First-principles data

When O2S (Aea2, orthorhombic) is calculated with r2SCAN+U+rVV10, the calculated band gap is 2.81 eV.
When MgSc2O4 (Pbam) is calculated with HSE06, the calculated band gap is 4.12 eV.
When Ge3Pd2Ta (I4/mmm, tetragonal) is calculated with r2SCAN, the net magnetic moment is 0.00 μB/atom.
When AgAs2Mn5 (P2/c, monoclinic) is calculated with r2SCAN+rVV10, the volume is 15.3 Å³/atom.
When Mn2P7Rh12 (P-6, hexagonal) is calculated with r2SCAN, the calculated band gap is 0.00 eV.
We ran PBEsol on Fe3RuY2 (02-21) (R-3m, rhombohedral) and found that its work function is 3.45 eV.
When Ca2CuFe2O7Sr (P4/mmm, tetragonal) is calculated with r2SCAN+U, the bulk modulus is 139 GPa.
We ran r2SCAN on MoN (P6_3/mmc, hexagonal) and found that its density is 9.14 g/cm³, its cohesive energy is 5.71 eV/atom and its states at Fermi level is 0.344 per eV per atom. Experiment gives MoN (hexagonal) a density of 9.2 g/cm³ (298 K).
When CoRhZn2 (I4/mmm, tetragonal) is calculated with r2SCAN, the largest atomic moment is 1.83 μB, the magnetisation is 0.00 T, the size of the spin polarisation at Fermi level is 0.00 % and the lead of parallel spins over the best other order is -17 meV per magnetic atom.
We ran r2SCAN+U, by a search for non-collinear orders on Mn3O4Zn (I-42m, tetragonal) and found that its net moment with spins free to turn is 0.00 μB per formula unit.
We ran r2SCAN on the (100) surface of TaMoC (C2/m) and found that its surface energy is 2.82 J/m2.
When Hf4Li8Mn3O15 (Cm, monoclinic) is calculated with r2SCAN+U, the formation energy is -2.81 eV/atom.
When Ga2Se4Zn (001) (P2_1/m, monoclinic) is calculated with r2SCAN+rVV10, the surface energy is 0.13 J/m2.
When Ir2Ni2S5 (Pbcn, orthorhombic) is calculated with r2SCAN+rVV10, the largest atomic moment is 1.06 μB, the magnetisation is 0.00 T and the lead of parallel spins over the best other order is -167 meV per magnetic atom.
When Nb2Se5Zn2 (P3, trigonal) is calculated with r2SCAN+rVV10, the formation energy is -0.88 eV/atom.
We ran r2SCAN on ordered MnCo2Sb0.5As0.5 (112) (P4/mmm, tetragonal) and found that its work function is 4.44 eV.
We ran r2SCAN+rVV10 on Ni2Sb2Te5 (Cm, monoclinic) and found that its volume is 25.4 Å³/atom.
When Fe3N2S (Cmc2_1, orthorhombic) is calculated with r2SCAN, the shear modulus is 40 GPa and the Young's modulus is 108 GPa.
When the (11-1) surface of Mg3V7Si5O20 (C2/m) is calculated with r2SCAN+U (remark: may be polar), the surface energy is 1.92 J/m2.
When Au2CuSe4Ti (P-42m, tetragonal) is calculated with r2SCAN+rVV10, the net magnetic moment is 0.00 μB/atom.
We ran r2SCAN on ThFe4Ni8 (I4/mmm) and found that its net magnetic moment is 1.17 μB/atom.
When Ga4Ge3 (I4/mmm) is calculated with r2SCAN, the formation energy is 0.22 eV/atom.
We ran r2SCAN on CaGdNbO6Ti (Cc, monoclinic) and found that its formation energy is -3.26 eV/atom.
When AlMgO4V (Imma, orthorhombic) is calculated with r2SCAN, the formation energy is -2.99 eV/atom.